First-principles data

Crystal, Symmetry, System, Theory, Remark, Result
diamond cubic silicon, Fd-3m, "substitutional S, charge +1, spin 1/2, about C3v symmetry, nucleus: Si with 4 Si at 2.35 to 2.37 Å, 3.76 Å from the atom with the most spin, mean of 6 alike", HSE, -, atomic spin population (Voronoi partitioning) 0.009 electrons; s-projected spin magnetization within the atom's PAW sphere 0.001 electrons; site-projected net spin of p character (PAW sphere) 0.001 electrons
baddeleyite-type hafnium dioxide, -, "complex formed by a Si-for-Hf substitution and an O self-interstitial, charge -1, spin 1/2, about C1 symmetry, nucleus: Si with 4 O at 1.63 to 1.66 Å, part of the defect, 3.09 Å from the atom with the most spin", DD-PBE0 on HSE06 geometries, this charge is never the stable one, atomic spin population (Voronoi partitioning) 0.012 electrons
α-quartz silicon dioxide, P3_221, "complex formed by a Hf-for-Si substitution and an O self-interstitial, charge -1, spin 1/2, about C1 symmetry, nucleus: Si with 5 O at 1.65 to 1.79 Å, 1.79 Å from the atom with the most spin", DD-PBE0 on HSE06 geometries, -, atomic spin population (Voronoi partitioning) -0.017 electrons
β-Si3N4, P63/m, "B on Si's site, charge 0, spin 1/2, about Cs symmetry, nucleus: Si with 4 N at 1.72 to 1.81 Å, 1.81 Å from the atom with the most spin, mean of 2 alike", DD-PBE0 on HSE06 geometries, -, atomic spin population (Voronoi partitioning) 0.001 electrons
zinc-blende GaP, F-43m, "vacancy of Ga, charge -2, spin 1/2, about C3v symmetry, nucleus: Ga with 4 P at 2.36 to 2.37 Å, 5.93 Å from the atom with the most spin, mean of 3 alike", r2SCAN on HSE06 geometries, -, atomic spin population (Voronoi partitioning) 0.006 electrons
zinc blende indium(III) phosphide, F-43m, "In monovacancy, charge -2, spin 1/2, about C3v symmetry, nucleus: In with 4 P at 2.55 to 2.58 Å, 2.56 Å from the atom with the most spin, mean of 3 alike", HSE, -, atomic spin population (Voronoi partitioning) 0.005 electrons; s-projected spin magnetization within the atom's PAW sphere -0.004 electrons; site-projected net spin of p character (PAW sphere) -0.004 electrons; d-orbital spin population in the atom's PAW sphere 0.009 electrons
orthorhombic disilicon dinitride oxide (Si2N2O), Cmc2_1, "Si monovacancy, charge -3, spin 1/2, about C1 symmetry, nucleus: Si with 3 N at 1.63 to 1.77 Å and 1 O at 1.65 Å, 3.01 Å from the atom with the most spin", DD-PBE0 on HSE06 geometries, -, atomic spin population (Voronoi partitioning) -0.004 electrons
zinc blende gallium(III) arsenide, F-43m, "complex formed by an O-for-As substitution and a Ga monovacancy, charge -1, spin 1/2, about Cs symmetry, nucleus: As with 4 Ga at 2.45 to 2.47 Å, 4.16 Å from the atom with the most spin, mean of 2 alike, the lower in isotropic coupling's size of 2 such", HSE, -, atomic spin population (Voronoi partitioning) 0.021 electrons; site-projected net spin of p character (PAW sphere) 0.012 electrons
4H-silicon carbide, -, "carbon divacancy, 4H polytype, charge +1, spin 1/2, on the hexagonal site of C and the quasi-cubic site of C, about Cs symmetry, nucleus: Si with 4 C at 1.88 to 1.90 Å, 3.05 Å from the atom with the most spin, mean of 2 alike", HSE, -, atomic spin population (Voronoi partitioning) 0.015 electrons; s-projected spin magnetization within the atom's PAW sphere 0.002 electrons; site-projected net spin of p character (PAW sphere) 0.006 electrons; d-orbital spin population in the atom's PAW sphere 0.003 electrons
cubic carbon (C), Fd-3m, "lattice vacancy, charge +1, spin 1/2, about C2v symmetry, nucleus: C with 4 C at 1.53 to 1.55 Å, 2.42 Å from the atom with the most spin, mean of 2 alike", r2SCAN on HSE06 geometries, -, atomic spin population (Voronoi partitioning) 0.033 electrons
HfZrO4, Pc, "Fe on Hf's site, polar orthorhombic phase, Hf and Zr in alternate (001) planes, charge -1, spin 5/2, about C1 symmetry, nucleus: Fe with 6 O at 1.97 to 2.23 Å, part of the defect and with the most spin", PBEsol on HSE06 geometries, -, atomic spin population (Voronoi partitioning) 4.052 electrons
rutile titania, -, "complex formed by an Al-for-Ti substitution and an O monovacancy, charge 0, spin 1/2, about C1 symmetry, nucleus: Ti with 6 O at 1.91 to 2.01 Å, 3.54 Å from the atom with the most spin", HSE, -, atomic spin population (Voronoi partitioning) 0.020 electrons; s-projected spin magnetization within the atom's PAW sphere 0.001 electrons; site-projected net spin of p character (PAW sphere) 0.001 electrons; d-orbital spin population in the atom's PAW sphere 0.021 electrons